Computed values

| Compound | Space group | System | measured | Theory | Remark | Result |
|---|---|---|---|---|---|---|
| trigonal ZrPtSe3Te | No. 156 | neutral antisite Se on the Pt sublattice, supercell of 24 atoms | - | DFT-PBEsol | doubtful: the average over energy may be far from the value at the Fermi level itself, and can even change the other way | density of states within about 0.4 eV of the Fermi energy 0.258 states/eV per atom |
| monoclinic In2Ga2P3Bi | No. 8 | (010) surface, 6.1 Å thin film | - | DFT-PBEsol | - | electron affinity χ 4.64 eV |
| corundum-type In2O3 | No. 167 | (0001) surface, 9.7 Å thin film | bulk In2O3 (cubic, Ia-3): band gap = 2.8 eV | HSE06@PBE | - | calculated smallest valence-to-conduction band gap at the same k-point 2.798 eV |
| trigonal Cd2SSe | No. 156 | (11-20) surface, 8.6 Å thin film | - | PBE+D3(BJ) | - | surface energy 0.46 J m-2 |
| monoclinic NbW3Se2S6 | No. 6 | - | - | rev-vdW-DF2 | - | mean atomic volume 19.1 Å³/atom |
| tetragonal PbZrO3 | No. 99 | - | - | PW91 | - | calculated band gap 2.19 eV |
| tetragonal BaSrCa8 | No. 83 | neutral native Ca interstitial, 30-atom host supercell, chemical potentials taken from the elemental phases | - | PBE+D3(BJ) | doubtful: it includes the strain energy of another functional's geometry | formation energy 1.92 eV |
| InGaSb2 | P3m1 | - | - | DFT-PBEsol | doubtful | elastic constant C44 19.43 GPa; isotropic Poisson ratio (VRH) 0.280; estimated Vickers hardness (empirical correlation) 3.578 GPa; isotropic aggregate VP 3.708 km s⁻¹; aggregate shear-wave velocity VS 2.051 km s⁻¹; Debye temperature derived from elastic moduli 215.3 K |
| trigonal Al2PAs | No. 156 | (11-20) surface, 11.8 Å thin film | - | DFT-r2SCAN | - | electron affinity χ 3.83 eV |
| tetragonal MgTaN2 | No. 123 | - | - | PET-OMAD-S (machine-learned potential) | - | mean atomic volume 10.1 Å³/atom |
| Bi4SeS5 | Pm | sheet, 2 layers | - | PET-OMAD-S+D3(BJ) (machine-learned potential) | - | cleavage energy Ecl 0.58 J m-2 |
| NbWSi4 | Cmmm | (100) surface, 6.9 Å film | - | vdW-DF-cx | - | density of states within about 0.2 eV of the Fermi energy 0.808 states/eV per atom |
| trigonal Mg4SeTe3 | No. 156 | (11-20) surface, 11.3 Å thin film | - | DFT-PBE | - | electron affinity χ 3.36 eV |
| LaCl3 | P-3 | S substituting for Cl, 1 in 18 | - | DFT-PBEsol | - | total magnetic moment per cell 1 μB; highest spin magnetic moment among all atomic sites 0.467 μB |
| orthorhombic Mn3Co3Sn2 | No. 38 | - | - | DFT-PBE | - | density of states within about 0.4 eV of the Fermi energy 1.097 states/eV per atom; spin polarization ratio near the Fermi energy -30.62 %; highest spin magnetic moment among all atomic sites 2.485 μB |
| trigonal TaWN2 | No. 156 | - | - | DFT-PBEsol | - | density of states within about 0.2 eV of the Fermi energy 0.762 states/eV per atom; average Fermi velocity 2.749 10⁵ m/s |
| monoclinic ZrTiGe2Si2 | No. 5 | (100) surface, 4.4 Å thin film | - | DFT (LDA) | - | density of states within about 0.2 eV of the Fermi energy 0.462 states/eV per atom |
| orthorhombic SnGeSiN4 | No. 24 | Al-on-Sn substitution, site fraction 1/4 | - | DFT-PBEsol | - | a-axis lattice constant 6.741 Å; cell parameter along the b axis 6.926 Å; cell length c 6.920 Å; doped-site bond distance d_avg, averaged over the 4 nearest neighbours 1.882 Å; relative change in volume per atom -2.052 % |
| Ni3Sb4 | C2/m | (001) surface, 5.2 Å film | - | PET-OMat-S (machine-learned potential) | - | surface energy 0.28 J m-2 |
| monoclinic Zr2SnPtS8 | No. 12 | free-standing 2D crystal, thickness of 2 layers | - | PBE+D3(BJ) | - | E_vac − E_VBM 6.39 eV |
| FeAl2B6 | C2/m | neutral B vacancy (site 1 of 3), 27-atom cell, from the pure elements | - | DFT-PBEsol | - | formation energy 2.07 eV |
| trigonal Mg3Hg2ZnS6 | No. 156 | Li-on-Hg substitution (site 1 of 2), site fraction 1/6 | - | SevenNet-0 (machine-learned potential) | - | energy of substitution -1.58 eV |
| monoclinic Bi4S3Se3 | No. 12 | free-standing 2D crystal, thickness of 2 layers | - | r²SCAN+D3(BJ) | - | electron affinity χ 5.13 eV |
| 1T-TaSe2 | - | with -3% equibiaxial strain applied parallel to (0001) | - | PBE+D3(BJ) | - | density of states within about 0.4 eV of the Fermi energy 0.439 states/eV per atom |
| orthorhombic NbMoSe4 | No. 59 | - | - | DFT-r2SCAN | doubtful: it includes the strain energy of another functional's geometry | ΔHf -0.83 eV per atom |
| orthorhombic SnSiO4 | No. 20 | - | - | r²SCAN+D3(BJ) | - | calculated band gap 3.66 eV |
| δ-H4NBr | - | (110) surface, 14.0 Å thin film | - | PBE0@PBE | - | electron affinity χ 1.13 eV |
| tetragonal Sb2OS2 | No. 129 | free-standing 2D crystal, thickness of 2 layers | - | PBE+D3(BJ) | doubtful: the gap is so narrow that the bands may be crossed or inverted | calculated band gap 0.13 eV |
| rhombohedral Ba4ZrO6 | No. 167 | - | - | PW91 | - | calculated band gap 3.26 eV |
| rhombohedral Li2TaNbO6 | No. 148 | (11-20) surface, 10.3 Å thin film | - | AM05 | - | electron affinity χ 3.83 eV |
| trigonal PdNiBi2 | No. 164 | - | - | DFT-PBE | - | frequency of the lowest Γ-point optical mode (negative values denote imaginary frequencies) 86.97 1/cm |
| monoclinic Ga2O3 | - | (100) surface, 11.9 Å thin film | - | PBE+D3 | - | E_vac − E_VBM 6.99 eV |